Calculated properties

Task: estimate the PET-MAD-S 1.6 (machine-learned potential) result for monoclinic NbTl2FrSeS3 in Cm, no. 8.
Answer: E_f -1.02 eV atom⁻¹

Q: What does DFT-LDA give for monoclinic BAl3P3As in Pm, no. 6?
A: The lowest optical phonon frequency at Γ (imaginary shown as negative) is 77.87 cm^-1.

Task: estimate the vdW-DF result for monoclinic AlGaNAs in Cc, no. 9.
Answer: volume 17.2 Å3/atom

Q: What does DFT-LDA give for hexagonal Ga3NiSc3Ge2 in P-62m, no. 189?
A: The volume is 15.9 Å3/atom.

Task: estimate the DFT (r2SCAN) result for orthorhombic SnNi2 in Pmmn, no. 59.
Answer: density of electronic states g(E) within roughly 0.2 eV on either side of the Fermi level 0.438 states/eV per atom, unscreened plasma energy averaged over polarisation directions 4.147 eV and direction-averaged resistivity scaling figure of merit (ρ_0λ) 14.43 10⁻¹⁶ Ω m²

Q: What does PET-MAD-S 1.6+D3(BJ) (machine-learned potential) give for rhombohedral LaHI2 in R3m, no. 160 (remark: without LO-TO splitting)?
A: The maximum zone-center phonon frequency (no LO-TO splitting) is 839 cm^-1.

Task: estimate the optB88-vdW result for MgPb2I6 in C2/m (-1.5% uniaxial strain along [010]).
Answer: strain energy 0.754 meV per atom and uniaxial stress (tension positive) -0.376 GPa

Q: What does r2SCAN+D3(BJ) give for orthorhombic In3AlO4Cl4 in Fmm2, no. 42?
A: The directionally averaged hole effective mass (harmonic mean) is 1.619 m_0, the highest Γ-point phonon frequency of the simulation cell is 700.4 cm^-1 and the mixing energy relative to InOCl and AlOCl in the Pmmn structure is 31.69 meV per atom.

Q: What does MS-B86bl give for tetragonal Ag2LiSO4F in P-42m, no. 111?
A: The E_f is -1.12 eV atom⁻¹.

Task: estimate the DFT (PBEsol) result for Zn4SSe2Te in Amm2.
Answer: effective mass of electrons 0.10 m_0

Task: estimate the r2SCAN+rVV10 result for Sr2Li3Al4Si in P-4m2.
Answer: density of electronic states g(E) within roughly 0.2 eV on either side of the Fermi level 0.386 states/eV per atom

Q: What does hybrid DFT (HSE06) give for tetragonal AlInIr2 in P4/mmm, no. 123?
A: The volume is 15.0 Å3/atom.

Q: What does DFT (PBEsol) give for orthorhombic Sn2PtCdO6 in Cmmm, no. 65 (uniaxial [001] strain of +0.75%) (remark: without LO-TO splitting)?
A: The maximum zone-center phonon frequency (no LO-TO splitting) is 703 cm^-1.

Task: estimate the PET-MAD-S 1.6 (machine-learned potential) result for C40 WSi2 (uniaxial [11-20] strain of +1.6%).
Answer: strain energy 4.056 meV per atom and uniaxial stress (tension positive) 5.964 GPa

Q: What does DFT (PBEsol) give for orthorhombic Al4InSbAs4 in Imm2, no. 44 ((001) plane strained biaxially by +1.5%, remaining dimensions unchanged)?
A: The lowest optical phonon frequency at Γ (imaginary shown as negative) is 51.10 cm^-1.

Task: estimate the DFT-LDA result for tetragonal B4PAsSb2 in I-42m, no. 121 (under biaxial strain of +3% in the (001) plane).
Answer: strain energy 21.14 meV per atom and direction-averaged in-plane stress σ_ip (positive for tension) 7.307 GPa

Task: estimate the DFT-LDA result for trigonal Sn2ZrS5Se in P3m1, no. 156 (remark: doubtful: it includes the strain energy of another functional's geometry).
Answer: E_f -0.83 eV atom⁻¹

Q: What does DFT (r2SCAN) give for orthorhombic Mn2MgSe2Te in Imm2, no. 44 (remark: not the ground state)?
A: The magnetization M is 1.67 μB/atom.

Task: estimate the vdW-DF3-opt2 result for Ti4NiPd in P4/mmm.
Answer: density of electronic states g(E) within roughly 0.2 eV on either side of the Fermi level 0.732 states/eV per atom

Q: What does DFT (r2SCAN) give for monoclinic V2TaN in C2/m, no. 12?
A: The volume is 12.3 Å3/atom.

Q: What does hybrid DFT (HSE06) give for tetragonal NbTl2RbSe4 in I-42m, no. 121?
A: The calculated band gap E_g is 2.81 eV.

Task: estimate the DFT (PBEsol) result for tetragonal CuRh5 in P4/mmm, no. 123.
Answer: volume 13.2 Å3/atom

Task: estimate the DFT (PBEsol) result for rhombohedral Ag8SF6 in R-3, no. 148.
Answer: volume 15.5 Å3/atom

Q: What does PBEsol0 give for trigonal Rb2CsI3 in P-3m1, no. 164?
A: The elastic modulus C33 is 14.62 GPa, the elastic modulus C44 is 8.97 GPa, the Poisson's ratio ν_H in the Hill approximation is 0.296, the polycrystalline longitudinal elastic wave velocity v_l is 2.184 km s⁻¹, the isotropic aggregate V_S is 1.176 km s⁻¹ and the elastic-constant Debye temperature T_D is 105.4 K.

Task: estimate the hybrid DFT (HSE06) result for orthorhombic W3Ta2Mo in Cmm2, no. 35.
Answer: E_f -0.04 eV atom⁻¹

Task: estimate the optB86b-vdW result for FeCo2PdN in P4/mmm (+1.12% shear strain between [110] and [001]).
Answer: magnetization M 1.20 μB/atom

Task: estimate the MACE-MPA-0 (machine-learned potential) result for tetragonal AlFeMnMo in P4mm, no. 99.
Answer: elastic modulus C44 114.2 GPa, Poisson's ratio ν_H in the Hill approximation 0.252, polycrystalline longitudinal elastic wave velocity v_l 6.147 km s⁻¹, isotropic aggregate V_S 3.538 km s⁻¹ and elastic-constant Debye temperature T_D 500.7 K

Task: estimate the HISS result for cubic GaRhV6 in Pm-3, no. 200.
Answer: density of electronic states g(E) within roughly 0.2 eV on either side of the Fermi level 0.609 states/eV per atom, polycrystalline shear modulus in the Voigt-Reuss-Hill approximation 75.54 GPa, VRH Young's modulus 204.1 GPa, elastic modulus C11 399.4 GPa, elastic modulus C12 142.8 GPa and elastic modulus C44 52.21 GPa

Task: estimate the hybrid DFT (HSE06) result for monoclinic SnCdSiO5 in C2/c, no. 15 (at a pressure of 8 GPa).
Answer: volume 11.5 Å3/atom

Q: What does DFT (r2SCAN) give for Y3Au2Zn in P4/mmm?
A: The volume is 22.9 Å3/atom.

Q: What does hybrid DFT (HSE06) give for tetragonal ZnMg2Ba3 in P4/mmm, no. 123?
A: The bulk elastic modulus is 17 GPa.

Task: estimate the DFT (r2SCAN) result for monoclinic Ga2In2PSb3 in Cm, no. 8 (at a pressure of 3 GPa) (remark: without LO-TO splitting).
Answer: maximum zone-center phonon frequency (no LO-TO splitting) 353 cm^-1